## HfSSe (P3m1), ordered, space group P3m1, 25% unlike pairs
optB88-vdW results
E_f: -1.7 eV atom⁻¹